Computed values

InSe (space group Pm3̄m, cubic), on the lattice of InTe
functional: HSE12s
density of states within about 0.2 eV of the Fermi level: 0.480 states/eV per atom
mean Fermi velocity: 6.796 10⁵ m/s

CoAgCu₃ (space group R3m, rhombohedral), -3% biaxial strain in the (0001) plane
functional: DFT-PBEsol
density of states within about 0.2 eV of the Fermi level: 0.557 states/eV per atom
spin polarisation near the Fermi level: -43.34 %
largest spin moment on one atom: 1.504 μB
mean in-plane stress, positive in tension: -11.93 GPa

BaSrPt₂Zn₃ (space group Cm, monoclinic)
functional: DFT-r2SCAN
density of states within about 0.2 eV of the Fermi level: 0.405 states/eV per atom

Ti4GaC2S (space group P-6m2)
functional: LDA+U
density of states within about 0.2 eV of the Fermi level: 0.291 states/eV per atom

W₃Pt (space group Pm3̄n, cubic)
functional: DFT-r2SCAN
density of states within about 0.2 eV of the Fermi level: 0.824 states/eV per atom

Ca2PdCuP2 (space group P-6m2), +2% biaxial strain in the (0001) plane, other dimensions held
functional: OFR2
density of states within about 0.2 eV of the Fermi level: 0.284 states/eV per atom
energy relative to the unstrained cell: 11.36 meV/atom
mean in-plane stress, positive in tension: 4.949 GPa

BaNiPdP₄ (space group I4̄m2, tetragonal), -1.5% uniaxial strain along [100]
functional: DFT-PBEsol
density of states within about 0.2 eV of the Fermi level: 0.345 states/eV per atom
energy relative to the unstrained cell: 0.463 meV/atom
uniaxial stress, positive in tension: -0.456 GPa

BaCuIn (space group C2/m)
functional: WC
density of states within about 0.2 eV of the Fermi level: 0.646 states/eV per atom

TiNbRu₂Co₂ (space group Imm2, orthorhombic)
functional: MS-PBEl
density of states within about 0.2 eV of the Fermi level: 1.171 states/eV per atom

WGaBr6 (space group F-43m), on the lattice of WGaCl6
functional: DFT-r2SCAN
density of states within about 0.2 eV of the Fermi level: 0.683 states/eV per atom

ZnZrPd₂ (space group P6₃/mmc, hexagonal)
functional: DFT-HSE06
density of states within about 0.2 eV of the Fermi level: 0.481 states/eV per atom

L12 TiPd₃ (space group Pm3̄m, cubic), -3.6% uniaxial strain along [111]
functional: DFT (LDA)
density of states within about 0.2 eV of the Fermi level: 0.542 states/eV per atom
mean Fermi velocity: 2.241 10⁵ m/s
energy relative to the unstrained cell: 20.63 meV/atom
uniaxial stress, positive in tension: -13.36 GPa

Cr₄Zn₂CO (space group P3̄m1, trigonal)
functional: DFT-PBEsol
remark: not the ground state; doubtful
density of states within about 0.2 eV of the Fermi level: 1.042 states/eV per atom
shear modulus (Hill average): 114.6 GPa
Young's modulus (Hill average): 288.2 GPa
elastic constant C11: 329.7 GPa
elastic constant C12: 91.68 GPa
elastic constant C13: 149.8 GPa

Pd₅In (space group Cmmm, orthorhombic)
functional: DFT-r2SCAN
density of states within about 0.2 eV of the Fermi level: 0.845 states/eV per atom

RuOCl₂ (space group Immm, orthorhombic)
functional: r²SCAN+rVV10
density of states within about 0.2 eV of the Fermi level: 0.240 states/eV per atom
mean Fermi velocity: 7.349 10⁵ m/s

Ti₃Mo₃CN₂ (space group P31m, trigonal)
functional: DFT-HSE06
density of states within about 0.2 eV of the Fermi level: 0.306 states/eV per atom

MgTiRh₄Zn₂ (space group P4/mmm, tetragonal)
functional: DFT-PBEsol
density of states within about 0.2 eV of the Fermi level: 0.378 states/eV per atom
shear modulus (Hill average): 82.10 GPa
Young's modulus (Hill average): 214.6 GPa
elastic constant C11: 311.9 GPa
elastic constant C12: 106.1 GPa
elastic constant C13: 144.3 GPa

EuPd₅ (space group P6/mmm, hexagonal), on the lattice of EuNi5
functional: v2-sregTM
density of states within about 0.2 eV of the Fermi level: 1.491 states/eV per atom
spin polarisation near the Fermi level: 64.22 %
largest spin moment on one atom: 6.337 μB

DyAgCu₄ (space group F4̄3m, cubic)
functional: PBEsol+U
density of states within about 0.2 eV of the Fermi level: 1.730 states/eV per atom
spin polarisation near the Fermi level: -70.46 %
largest spin moment on one atom: 4.931 μB

Ti4GaSn (space group P-6m2), -0.5% biaxial strain in the (0001) plane
functional: DFT-r2SCAN
density of states within about 0.2 eV of the Fermi level: 0.886 states/eV per atom
energy relative to the unstrained cell: 0.967 meV/atom
mean in-plane stress, positive in tension: -1.570 GPa

HfPtGe (space group P63mc)
functional: DFT-PBEsol
density of states within about 0.2 eV of the Fermi level: 0.241 states/eV per atom
shear modulus (Hill average): 65.41 GPa
Young's modulus (Hill average): 172.7 GPa
energy relative to the Pnma structure: 36.20 meV/atom
Poisson's ratio (Hill average): 0.320
longitudinal speed of sound in a polycrystal: 4.155 km/s

TaGe (space group Immm, orthorhombic)
functional: DFT-PBEsol
density of states within about 0.2 eV of the Fermi level: 0.244 states/eV per atom
mean Fermi velocity: 3.871 10⁵ m/s
energy relative to the P213 structure: 96.28 meV/atom

As₂S₂Te (space group I4/mmm, tetragonal)
functional: r²SCAN-L
density of states within about 0.2 eV of the Fermi level: 0.339 states/eV per atom

TiCoGe (space group P6̄2m, hexagonal), at 10 GPa
functional: optB88-vdW
density of states within about 0.2 eV of the Fermi level: 0.857 states/eV per atom
largest spin moment on one atom: 0.000 μB

InAlAsSb (space group Pmmn, orthorhombic)
functional: DFT-PBEsol
density of states within about 0.2 eV of the Fermi level: 0.389 states/eV per atom

AlYAg₂ (space group Fm3̄m, cubic)
functional: DFT-PBEsol
density of states within about 0.2 eV of the Fermi level: 0.369 states/eV per atom
mean Fermi velocity: 6.860 10⁵ m/s
shear modulus (Hill average): 20.80 GPa
Young's modulus (Hill average): 58.17 GPa
elastic constant C11: 115.0 GPa
elastic constant C12: 85.00 GPa

Sr₂RhZn (space group Amm2, orthorhombic)
functional: TM
density of states within about 0.2 eV of the Fermi level: 0.545 states/eV per atom
mean Fermi velocity: 4.043 10⁵ m/s

TiCr₅Ga₂ (space group P4̄m2, tetragonal)
functional: DFT-HSE06
density of states within about 0.2 eV of the Fermi level: 0.347 states/eV per atom

Au2In3Sb2 (space group Fmm2)
functional: DFT-r2SCAN
remark: doubtful: it relaxed to a cell whose proportions differ from the given one's by over 8%
density of states within about 0.2 eV of the Fermi level: 0.396 states/eV per atom

Sb2Ga2SSe5 (space group P-3m1)
functional: HSE12s
density of states within about 0.2 eV of the Fermi level: 0.101 states/eV per atom

Co₂PtAl₃ (space group P4/mmm, tetragonal)
functional: DFT-r2SCAN
density of states within about 0.2 eV of the Fermi level: 0.291 states/eV per atom
shear modulus (Hill average): 108.2 GPa
Young's modulus (Hill average): 275.5 GPa
elastic constant C11: 381.3 GPa
elastic constant C12: 78.99 GPa
elastic constant C13: 158.4 GPa

Mo2GaC MAX phase (space group P63/mmc), -0.75% uniaxial strain along [11-20]
functional: optB86b-vdW
density of states within about 0.2 eV of the Fermi level: 0.577 states/eV per atom